Simulation summary

[PBEsol on HSE06 geometries] amorphous HfO2 on amorphous Al2O3, interstitial H (charge -1; 0.2 Å into the amorphous HfO2 from the interface; nearest its centre are H at 0.0 Å, Hf at 1.9 Å and Hf at 2.0 Å) in a stack (remark: atoms' shifts narrowly missed their lab check; one small model of the interface; includes a wider rearrangement of the stack): initial-state O 1s core-level shift (CLS) in binding energy due to the defect for a single atom at 2.4 Å from its centre (highest in value of 4 inequivalent sites there) = -0.02 eV, defect-induced initial-state ΔEB(O 1s) for one atom at a distance of 2.6 Å from the defect center = -0.19 eV, defect-induced initial-state ΔEB(Al 2p) for one atom at a distance of 2.7 Å from the defect center = -0.24 eV, defect-induced initial-state ΔEB(O 1s) for one atom at a distance of 2.9 Å from the defect center = -0.17 eV, defect-induced initial-state ΔEB(O 1s) for one atom at a distance of 3.1 Å from the defect center = -0.11 eV, initial-state ΔBE(Al 2p) due to the defect (single atom, lower ΔBE of 2 site types 3.2 Å from defect center) = -0.16 eV
[PBEsol on r2SCAN geometries] cubic intermetallic PtAl2 (Fm-3m, cubic), Co dopant on a Pt site, element-rich limits at μi = μi(pure element) or where a vacancy formation energy reaches zero, other compounds neglected (remark: not checked against measurements): Co impurity formation energy in the Pt-rich limit, referenced to bulk Co = 1.85 eV, Co impurity formation energy in the Al-rich limit, referenced to bulk Co = -0.75 eV
[LDA] rutile TiO2 with 4 Ti replaced by P, plus 1 Ti vacancy, per 16 formula units, minimum-energy configuration among those examined, no residual stress, sp. gr. P1, rutile parent-cell axes (a ≤ b) (remark: the same calculation in PBEsol on the r2SCAN+rVV10 structure missed its lab check; the rutile cell can't hold a distortion that may lower it): high-frequency dielectric constant along a = 5.06, ε∞ along b = 5.16, ε∞ along c = 5.76
[DD-PBE0 on HSE06 geometries] gallium arsenide GaAs, defect pair of a H interstitial and an O dopant on an As site, charge +1, spin 1/2, about Cs symmetry, nucleus: Ga with 4 As at 2.45 Å, 3.93 Å from the atom with the most spin, mean of 2 alike (remark: this charge is never the stable one; the isotropic part lacks core polarization): ⁶⁹Ga isotropic hyperfine coupling = 74.3 MHz, ⁶⁹Ga anisotropic hyperfine parameter b (A∥ = a + 2b) = 5.45 MHz
[optB88-vdW//rev-vdW-DF2] reaction Cu(P(CH3)3)(acac)(g) + 3 Al(CH3)3(g) → CuAl2(s) + Al(acac)(CH3)2(g) + P(CH3)3(g) + 7 CH3(g), acac: acetylacetonate (remark: this method missed its lab check, putting depositions too far uphill): ΔE_elec of reaction = 9.73 eV, ΔrG at 200 °C, pi = 1 bar for every gas = 6.15 eV, ΔrG at 300 °C, pi = 1 bar for every gas = 5.53 eV, ΔrG at 400 °C, pi = 1 bar for every gas = 4.92 eV
[HSE06] hafnium zirconium oxide HfZrO4 (Pc, monoclinic), defect pair of a Ti dopant on a Hf site and a Sr dopant on a Hf site, polar orthorhombic phase, Hf and Zr in alternate (001) planes, charge -1, spin 1/2, about C1 symmetry, nucleus: Zr with 7 O at 2.02 to 2.30 Å, 3.97 Å from the atom with the most spin (remark: this charge is never the stable one; the isotropic part is numerically unsure by about 3 MHz; the isotropic part lacks core polarization): A(⁹¹Zr) principal value (smallest in magnitude) = -13.4 MHz, ⁹¹Zr hyperfine interaction tensor eigenvalue of second-largest magnitude = -13.7 MHz, largest-magnitude principal value of the ⁹¹Zr hyperfine tensor = -29.4 MHz
[RPBE+D4] diffusion of the interstitial O along the coincidence interface of C54 TiSi2(001) with two sheets of graphene, matched at 1:4 surface cells, rotated by 0.1°, graphene strained by -2.8% and -3.4%, with a the shortest axis and c the longest (remark: the same calculation in r2SCAN missed its lab check; an idealized interface): ΔEm ([110]) = 1.56 eV
[HSE06 ΔSCF on r2SCAN+rVV10 geometries] surface of dried amorphous SiO2, with exposed Si atoms under strain and 1.4 free OH per square nanometre, Si atom (bonded to 3 O and C) of intact adsorbed SiPh(OMe)3, coverage = 0.69/nm2 (remark: its lab check passed, but had no case like this; one small patch, and a learned potential made the glass; the surface is metastable, as it has a lower form; at best metastable, as a reacted form is lower): Si 2p3/2 core ionization energy (relative to the vacuum level of the surface with no adsorbate, calibrated using one experimental peak) = 108.66 eV, Si 2p3/2 core-level shift with respect to the substrate line = -0.19 eV
[PBEsol] isolated Cu adatom at the A-type step (square microfacet) of Mg(0001) (remark: the same calculation in r2SCAN+rVV10 missed its lab check on barriers; the adatom is metastable, as it's lower once it enters or rearranges the surface): activation energy for adatom hopping on the upper terrace = 0.034 eV, diffusion barrier for hopping along the lower step edge = 0.533 eV, barrier for adatom descent by rolling over the step edge, from the upper-edge site = 0.292 eV, Ehrlich–Schwoebel barrier for hopping (step-descent saddle energy minus terrace saddle energy) = 0.258 eV, exchange barrier for interlayer transport down the step, measured from the upper-edge site = 0.030 eV, EES (exchange), descent saddle relative to terrace saddle = -0.004 eV
[r2SCAN on HSE06 geometries] α-Al2O3 (R-3c, rhombohedral), defect pair of a Zn dopant on an Al site and a Hf dopant on an Al site, charge -1, spin 1/2, about C1 symmetry, nucleus: Al with 6 O at 1.78 to 2.01 Å, 3.63 Å from the atom with the most spin (remark: the isotropic part lacks core polarization): a_iso(²⁷Al) = 38.7 MHz, axial part b of the aluminum-27 hyperfine interaction (A∥ = A_iso + 2b) = 1.37 MHz
[r2SCAN] amorphous 3:1:1 indium-gallium-zinc oxide, O atom (bonded to 1 In and 2 Ga; 3.95 Å from the defect) at an O vacancy with one H 2.2 Å away (charge -1; as H on metal; the missing O was bonded to 4 In; the metals nearest to the vacant site are In at 1.8 Å, In at 2.0 Å, In at 2.4 Å, In at 2.6 Å and In at 3.7 Å) (remark: not checked against measurements; a learned potential made the glass; it may ionize in a larger cell; metals trap two of the electrons, and in HSE06 such forms are almost never as stable as charge +1; without the cell's charged background, about 0.2 eV higher per unit of positive charge; with the core hole its sign may differ): O 1s binding energy shift without final-state effects, relative to the O average in the defect-free film = -0.05 eV, initial-state contribution to the O 1s binding energy shift, referenced to the same atom with no defect present = -0.08 eV
[ωB97X-D3(BJ)] vapor-phase ligand metathesis of HfH3I with BH3 giving HfH4 and BH2I: change in entropy from reactants to products at 298 K and 1 bar = -1.4 J/(mol K), reaction zero-point energy change ΔE_ZPE = -3.8 kJ mol⁻¹
[HSE06+D3(BJ)//r2SCAN+rVV10] a 6-atom Fe cluster on a free monolayer of MoS2, with one top S in 16 missing, lowest form found, unreacted with the surface (remark: the same calculation in r2SCAN+rVV10 missed its lab check; the program warned about an electronic state): Eb/n relative to isolated gas-phase atoms (positive = bound) = 2.58 eV
[BEEF-vdW on rev-vdW-DF2 geometries] unmodified copper (110), ordered monolayer of the carboxylic acid C11H5F17O2 (R-COOH → RCOO* + ½ H2, R = 1H,1H,2H,2H-perfluorodecyl), surface density 3.19 molecules per nm², 2 in each cell (remark: not checked against measurements): bare-surface work function Φ0 = 4.66 eV
[RPBE on r2SCAN geometries] cubic titanium carbide TiC (Fm-3m, cubic), Sb dopant on a Ti site, element-rich limits at μi = μi(pure element) or where a vacancy formation energy reaches zero, other compounds neglected (remark: not checked against measurements): Sb impurity formation energy in the Ti-rich limit, referenced to bulk Sb = 5.58 eV, Sb impurity formation energy in the C-rich limit, referenced to bulk Sb = 5.08 eV
[RPBE on rescaled rev-vdW-DF2 geometries] P absorbed interstitially below the stepped Rh(211) surface, P in its lowest-energy position at 2.15–4.3 Å depth, 1.4 atoms nm⁻² (remark: the same calculation in rev-vdW-DF2 missed its lab check on pure metals; a host atom moved far off its site; metastable, as a structure with a displaced host atom lies lower): absorption energy of P relative to PH3(g) − 3/2 H2(g) (negative = exothermic) = 0.61 eV, energy with respect to surface-adsorbed P = 3.02 eV
[r2SCAN+rVV10//rev-vdW-DF2] HCOO* on Ir(211) with C5H5 preadsorbed at 1.6 nm⁻², cell cross-section 1.82 nm^2 (remark: the same calculation in rev-vdW-DF2 missed its lab check on clean surfaces): energy of formation from H2O(g), CH4(g) and H2(g) = 0.48 eV
[HSE06] 1T-HfS2 (P-3m1, trigonal), Ni dopant on a Hf site, each chemical potential set to the energy per atom of the pure element (remark: a hybrid suits this metal reservoir poorly; not checked against measurements): defect formation energy E^f for a mid-gap Fermi level = 4.95 eV, most stable charge state with the Fermi level at midgap = -2 e, defect formation energy ΔHD,q (q = 0, EF = EV) = 5.65 eV, defect formation energy ΔHD,q (q = -1, EF = EV) = 6.15 eV, defect formation energy ΔHD,q (q = -2, EF = EV) = 6.81 eV
[r2SCAN+rVV10] unpassivated germanium (100) in the p(2×2) tilted-dimer structure, N atom (bonded to N and C, and to Ge of the surface) of intact adsorbed benzotriazole, coverage = 0.78/nm2: r(N-N) = 1.30 Å, d(N–C) = 1.37 Å, N(adsorbate)-Ge(surface) bond distance = 2.05 Å, z coordinate relative to the highest non-hydrogen atom of the slab without adsorbate = 1.1 Å
[PBEsol] Co65Mo35 in the amorphous state, melt-quenched, collinear ferromagnetic initialisation (remark: a learned potential made the glass): mean magnitude of the local magnetic moments = 0.29 μB, largest atomic moment (magnitude) = 1.32 μB
[r2SCAN on HSE06 geometries] 4H-SiC (P63mc), Cl on C's site next to vanadium (V, which isn't a vacancy) on Si's site, 4H polytype, charge +3, spin 1/2, on the quasi-cubic site of C and the quasi-cubic site of Si, about Cs symmetry, nucleus: C with 3 Si at 1.87 to 1.92 Å and 1 V at 1.88 Å, 1.88 Å from the atom with the most spin: atomic spin population (Voronoi partitioning) = -0.047 electrons
[r2SCAN+rVV10] metal-ferroelectric-metal stack of (001)-oriented P4mm KNbO3 and Pt(001) electrodes at zero bias, NbO2-terminated bottom, KO-terminated top, 16 cation monolayers, fcc Pt electrodes strained to match the film, abrupt single-domain supercell, polarization pointing toward the top electrode, plane 1 at the interface the polarization points away from (remark: not checked against measurements): Bader charge averaged over the cations in cation plane 13 = 2.84 e, Bader charge averaged over the cations in cation plane 14 = 0.83 e, Bader charge averaged over the cations in cation plane 15 = 2.80 e, Bader charge averaged over the cations in cation plane 16 = 0.80 e
[HSE06] cubic BAs (F-43m, cubic), Ni dopant on a B site, lowest formation energy configuration for each q (remark: not checked against measurements): ΔE^f (q = 0, hydrostatic, ΔV/V0 = -1.5%) = 146 meV, ΔE^f (q = 0, hydrostatic, ΔV/V0 = +1.5%) = -143 meV, ΔEf at -2% biaxial strain in the (001) plane, lowest-energy defect orientation, q = 0 = 281 meV, ΔEf at +2% biaxial strain in the (001) plane, lowest-energy defect orientation, q = 0 = -302 meV, E_form(ε = -1%) − E_form(ε = 0), uniaxial σ ∥ [110], q = 0, lowest-energy orientation = 70 meV, E_form(ε = +1%) − E_form(ε = 0), uniaxial σ ∥ [110], q = 0, lowest-energy orientation = -74 meV
[HSE06] monoclinic ZrO2 (P21/c, monoclinic), C interstitial (remark: a lower state may be missing; a further charge may be stable; this method missed its lab check): lowest thermodynamically stable charge state = -2 e